Formula, Case, Theory, Remark, Quadrupole coupling C_Q of ⁷¹Ga [MHz], Field-gradient asymmetry η
low-density a-InGaZnO₄ model with ρ = 5.53 g·cm⁻³, "Ga atom (with a share of the trapped electrons; neighbours O at 1.87, 1.91 and 1.96 Å; nearest metal Zn at 2.61 Å; 1.46 Å from the defect) at an O vacancy (charge 0; the missing O was bonded to 1 In, 1 Ga and 1 Zn; nearest metals Ga at 1.5 Å, Zn at 1.7 Å, In at 2.1 Å, Ga at 2.8 Å and Ga at 3.3 Å)", HSE06 on r2SCAN geometries, such values missed their lab check; a learned potential made the glass, -18.7, 0.52